First-principles data

Calculations on the fcc Cu(111)/O/fcc Cu(111) junction with 45.2 O atoms per nm² (stack order bottom → top, close-packed atomic rows parallel, both electrodes aligned) with PBEsol + Landauer transport (remark: the same calculation in r2SCAN missed its lab check on sharp joins of pure metals; an idealized interface; its magnetic state is unsure; a lower structure may exist) yield a specific resistance of 12.0 fΩ m², a mean electron reflection probability of 93.0 % and a Landauer conductance per area of 0.07775 ×10¹⁵ S/m².

Calculations on the (213) twin boundary in WSi2 with the C11b structure with r2SCAN + Landauer transport (remark: this method missed its lab check on pure metals' clean boundaries; sensitive to the cell, as the crystal has few channels) yield a specific resistance of 16.8 fΩ m², a mean electron reflection probability of 71.4 % and a Landauer conductance per area of 0.04257 ×10¹⁵ S/m².

Calculations on the bcc Mo(110) / Os2Al3-type Os2Al3(110) junction (stacking from bottom to top, 13:3 coincidence cell, strain ≤ 1.9%, close-packed rows rotated by 2° from one crystal to the next) with PBEsol + Landauer transport (remark: the same calculation in r2SCAN missed its lab check on sharp joins of pure metals; an idealized interface) yield a specific resistance of 2.57 fΩ m², a mean electron reflection probability (incident from the lower Mo) of 78.2 %, a mean electron reflection probability (incident from the upper Os2Al3) of 54.3 % and a Landauer conductance per area of 0.2582 ×10¹⁵ S/m².

With PBEsol + Landauer transport, we obtain for the Σ7 (21-30)[0001] symmetric tilt grain boundary in hcp Ru (remark: the same calculation in r2SCAN missed its lab check) a specific resistance of 0.580 fΩ m², a mean electron reflection probability of 45.8 % and a Landauer conductance per area of 0.7896 ×10¹⁵ S/m².

With r2SCAN + Landauer transport, we obtain for about 10 Å of melt-quenched Ta2N sandwiched between fcc Ir(111) contacts (mean of 3 small samples, listed from the bottom up, close-packed rows parallel, the two leads twinned) (remark: this method missed its lab check on sharp joins of pure metals; a learned potential made the glass) a specific resistance of 3.31 fΩ m².

Calculations on the hcp Ru(0001) / L12 Al3Zr(111) junction (stacking from bottom to top, 13:3 coincidence cell, strain ≤ 1.3%, close-packed rows rotated by 16° from one crystal to the next) with r2SCAN + Landauer transport (remark: this method missed its lab check on sharp joins of pure metals; an idealized interface) yield a specific resistance of 1.74 fΩ m², a mean electron reflection probability (incident from the lower Ru) of 77.7 %, a mean electron reflection probability (incident from the upper Al3Zr) of 51.8 % and a Landauer conductance per area of 0.3728 ×10¹⁵ S/m².

Calculations on the Σ61 (650)[001] symmetric tilt grain boundary in fcc Ir with PBEsol + Landauer transport (remark: the same calculation in r2SCAN missed its lab check) yield a specific resistance of 0.245 fΩ m², a mean electron reflection probability of 33.3 % and a Landauer conductance per area of 1.359 ×10¹⁵ S/m².

With LAK + Landauer transport, we obtain for the hcp Ru(0001)/CsCl-type IrAl(110) interface (stacking listed from the bottom, 10:5 coincidence supercell, up to 2.4% strain, close-packed rows aligned) (remark: the same calculation in r2SCAN missed its lab check on sharp joins of pure metals; an idealized interface) a specific resistance of 8.34 fΩ m², a mean electron reflection probability (incident from the lower Ru) of 94.3 %, a mean electron reflection probability (incident from the upper IrAl) of 66.0 % and a Landauer conductance per area of 0.09614 ×10¹⁵ S/m².

Calculations on the bcc W(110) / one sheet of graphene / bcc W(110) junction (listed from the bottom up, matched at 8:11:8 surface cells, strained by up to 2%, each crystal's close-packed rows turned from the last one's by 11° then 11°, taking the sheet's zigzag rows) with LAK + Landauer transport (remark: the same calculation in r2SCAN missed its lab check on sharp joins of pure metals; an idealized interface; a layer is distorted or partly rebuilt) yield a specific resistance of 3.38 fΩ m², a mean electron reflection probability of 70.5 % and a Landauer conductance per area of 0.2087 ×10¹⁵ S/m².

Calculations on the CsCl-type NiAl(110) / 4 atomic planes of hcp Ru(0001) / CsCl-type NiAl(110) junction (listed from the bottom up, matched at 7:13:7 surface cells, strained by up to 1.4%, close-packed rows parallel) with r2SCAN + Landauer transport (remark: this method missed its lab check on sharp joins of pure metals; an idealized interface) yield a specific resistance of 1.44 fΩ m², a mean electron reflection probability of 59.7 % and a Landauer conductance per area of 0.4147 ×10¹⁵ S/m².

Calculations on the bcc Mo(110) / D513 Cu2Al3(11-20) junction (stacking from bottom to top, 11:2 coincidence cell, strain ≤ 2.3%, close-packed rows rotated by 9° from one crystal to the next) with LAK + Landauer transport (remark: the same calculation in r2SCAN missed its lab check on sharp joins of pure metals; an idealized interface; a lower structure may exist) yield a specific resistance of 2.35 fΩ m², a mean electron reflection probability (incident from the lower Mo) of 76.6 %, a mean electron reflection probability (incident from the upper Cu2Al3) of 51.7 % and a Landauer conductance per area of 0.2730 ×10¹⁵ S/m².

With r2SCAN + Landauer transport, we obtain for about 15 Å of melt-quenched TiN sandwiched between fcc Ir(111) contacts (lowest total energy of 3 small trial structures, bottom layer first, close-packed directions parallel, both leads aligned with one another) (remark: this method missed its lab check on sharp joins of pure metals; a learned potential made the glass) a specific resistance of 7.74 fΩ m², a mean electron reflection probability of 93.6 % and a Landauer conductance per area of 0.1210 ×10¹⁵ S/m².